- (101) surface of α-cristobalite SiO2 with 4.9 Q³ silanols per nm², reaction Y-O-H* + LaCp3 → Y-O-La(C5H5)2* + CpH (next cycle's ligand exchange; following O-H* + YCp3 → O-Y(C5H5)2* + CpH and then O-Y(C5H5)2* + H2O → O-Y(C5H5)(OH)* + CpH and then O-Y(C5H5)(OH)* + H2O → O-Y(OH)2* + CpH; the grafted Y is bonded to three O and one OH of the surface), calculated in a cell of 1.63 square nanometers: r2SCAN+rVV10 (remark: a surface group had already gained or lost an atom, unlike in the equation; the starting fragment isn't quite the equation's) H-C distance at the transition state (a bond that the reaction forms) 1.26 Å, La-O distance at the transition state (a bond that the reaction forms) 2.24 Å, O-H distance at the transition state (a bond that the reaction breaks) 1.45 Å, La-C distance at the transition state (a bond that the reaction breaks, shortest of 5) 3.01 Å, La-C distance at the transition state (a bond that the reaction breaks, longest of 5) 3.06 Å, lower bound on the transition state's imaginary frequency 672 cm-1
- reaction Ir(CH2CHCHCH2)(Cp)* → Ir(CH2CHCCH2)(Cp)* + H* on Ir(111) precovered with 7.4 O per nm², 1.61 nm² of surface per periodic cell: harmonic transition-state theory on optB88-vdW//rev-vdW-DF2 (remark: the same calculation in rev-vdW-DF2 missed its lab check on clean surfaces' barriers; may be too fast, as any rise to the separated fragments isn't counted) log10 of the forward rate constant in s⁻¹ (200 °C) 8.8, log10 of the forward rate constant in s⁻¹ (300 °C) 9.7, log10 of the forward rate constant in s⁻¹ (400 °C) 10.3
- rutile SnO2 (space group P42/mnm), interstitial Li, charge +1, no free-carrier scattering, averaged over directions: PBEsol (partly with r2SCAN force constants) + T-matrix and Boltzmann transport (remark: the same calculation in r2SCAN missed its lab check on dopants that give free carriers; the defect's scattering is probably a little low) lattice thermal conductivity at 300 K (1e17 defects/cm³) 38.4 W/(m K), lattice thermal conductivity at 300 K (1e18 defects/cm³) 38.3 W/(m K), lattice thermal conductivity at 300 K (1e19 defects/cm³) 37.6 W/(m K), lattice thermal conductivity at 300 K (1e20 defects/cm³) 32.9 W/(m K), lattice thermal conductivity at 300 K (1e21 defects/cm³) 19.3 W/(m K)
- Ga2O3 with an amorphous structure, O atom (bonded to 3 Ga; 2.69 Å from the defect) at an O vacancy (charge +2; the missing O was bonded to 4 Ga; nearest metals Ga at 2.1 Å, Ga at 2.2 Å, Ga at 2.3 Å, Ga at 2.5 Å and Ga at 3.4 Å): HSE06 on r2SCAN geometries (remark: such values missed their lab check; a learned potential made the glass) quadrupole coupling C_Q of ¹⁷O 4.91 MHz
- dissociation of adsorbed CH3CH2I to adsorbed CH3CHI and H on Rh(111) with 1.9 preadsorbed acetylacetonate ligands per nm², 1.57 nm² cell, acac: acetylacetonate: harmonic transition-state theory on rev-vdW-DF2 (remark: this method missed its lab check on clean surfaces' barriers) log10 of the forward rate constant in s⁻¹ (200 °C) 5.5, log10 of the forward rate constant in s⁻¹ (300 °C) 6.7, log10 of the forward rate constant in s⁻¹ (400 °C) 7.5, log10 of the backward rate constant in s⁻¹ (300 °C, per site at unit coverages) 6.9
- the transition state of the gas-phase protolysis RhH(PF3)4 + HCl → RhCl(PF3)4 + H2, singlet path: ωB97X-D3(BJ) magnitude of the imaginary frequency 581 cm-1, Rh-H distance (additional bond between the two reactants) 1.97 Å, Rh-H Mayer bond order (additional bond between the two reactants) 0.23, P-Cl distance (additional bond between the two reactants) 2.83 Å, P-Cl Mayer bond order (additional bond between the two reactants) 0.29, total Hirshfeld charge on the first reactant's atoms 0.34 e
- OH adsorbed on bare WC(0001), ending in W, coverage 1.14 per nm², intact: rev-vdW-DF2 (remark: at best metastable, as a reacted form is lower in r2SCAN+rVV10) shortest bond from adsorbate O to surface W 2.17 Å
- the reaction AlH2Cl* → AlHCl* + H* on Al/Cu-terminated θ-CuAl2(101): harmonic transition-state theory on r2SCAN+rVV10//rev-vdW-DF2 (remark: the same calculation in rev-vdW-DF2 missed its lab check on barriers) log10 of the forward rate constant in s⁻¹ (200 °C) 12.2, log10 of the forward rate constant in s⁻¹ (300 °C) 12.3, log10 of the forward rate constant in s⁻¹ (400 °C) 12.4, log10 of the backward rate constant in s⁻¹ (300 °C, per site at unit coverages) 9.2, log10 of the reaction probability per collision from the gas (300 °C) 0.0
- gaseous BF3(NH3), name: amminetrifluoroboron: binary-encounter-Bethe (BEB) theory on G0W0 levels//ωB97X-D3(BJ) (remark: not checked against measurements) total electron-impact ionization cross section at 15 eV 0.108 Å², total electron-impact ionization cross section at 20 eV 1.17 Å², total electron-impact ionization cross section at 30 eV 3.69 Å², total electron-impact ionization cross section at 50 eV 6.44 Å², total electron-impact ionization cross section at 70 eV 7.56 Å², total electron-impact ionization cross section at 100 eV 8.02 Å²
- reaction Ni(CH2CHCH2)2* → Ni(CH2CHCH2)* + CH2CHCH2* on Ni-terminated δ-Ni2Si(100) (axes b < a < c) precovered with 4.8 I per nm², 1.05 nm² of surface per periodic cell: r2SCAN+rVV10//rev-vdW-DF2 (remark: the same calculation in rev-vdW-DF2 missed its lab check on clean surfaces' barriers; close to its periodic image, so may depend on the cell's size; the layer rearranges into a higher form than its reference, and a lower one may exist) activation barrier from the adsorbed reactant 0.23 eV
- ferrite (Fe), Ta substitutional: RPBE (remark: this method missed its lab check) change in formation energy at a hydrostatic volume change of -1.5% 136 meV, change in formation energy at a hydrostatic volume change of +1.5% -128 meV, change in formation energy at -2% biaxial strain in the (110) plane 232 meV, change in formation energy at +2% biaxial strain in the (110) plane -162 meV, change in formation energy at -1% strain under uniaxial stress along [100] 28 meV, change in formation energy at +1% strain under uniaxial stress along [100] -25 meV
- yttrium-doped wurtzite Al0.67Sc0.33N (16.7% of cation sites), (0001) layer biaxially strained by -3%, one Al24Sc16Y8N48 quasirandom cell, no configurational averaging: r2SCAN (remark: the same calculation in HSE06 missed its lab check) calculated band gap (counting any defect levels) 3.28 eV
- 4H-SiC, complex of Be at the Si position and F at the C position, 4H polytype, charge -1, on the C site with 4 Si at 1.89 Å and the Si site with 4 C at 1.89 to 1.90 Å, atom: Si with 1 F at 1.67 Å and 3 C at 1.83 to 1.86 Å, 1.7 Å from the defect: r2SCAN Bader charge of Si (ground state) 2.85 e, change in the Bader charge of Si (from the perfect crystal) 0.11 e
- hydroxylated α-Al2O3(0001), with 15.3 bridging OH per nm², reaction Ru(chd)(CO)3 → Ru(chd)(CO)2* + CO (neutral ligand's displacement; chd = 1,3-cyclohexadiene), 1.37 nm² cell: HSE06-D3(BJ)//r2SCAN+rVV10 (remark: not checked against measurements; a higher saddle may lie on the way; a lower path may exist; the path ends above the lowest product, and the step's own rise may be far lower; the saddle may be that of another motion) overall barrier (largest rise from any state to a later one, desorption included) 1.84 eV
- wurtzite GaN (space group P63mc, no. 186), Al interstitial, +1 charge state, excluding phonon scattering by free carriers, isotropic average: HSE06 (partly with r2SCAN force constants) + T-matrix and Boltzmann transport (remark: the same calculation in r2SCAN missed its lab check on dopants that give free carriers; the defect's scattering is probably a little low; rough, as an atom is too loosely held to be harmonic) threshold defect concentration (lowering the lattice thermal conductivity at 300 K by 10%) 3e+18 cm⁻³, threshold defect concentration (lowering the lattice thermal conductivity at 300 K by 50%) 4.7e+19 cm⁻³
- hydroxylated h-La2O3(0001) (10.0 OH nm⁻²), band of the O-H stretch of OH bonded to three La (2 modes per cell) at the reacting site before the step O-H* + SiMe3(NMe2) → O-SiMe3* + HNMe2, cell covering 1.2 square nanometres: r2SCAN+rVV10 (remark: such values missed their lab check in r2SCAN+rVV10; one of several forms of this termination) harmonic wavenumber (intensity-weighted mean) 3807 cm-1, anharmonic wavenumber (Morse estimate) 3620 cm-1, harmonic wavenumber with D in place of H 2772 cm-1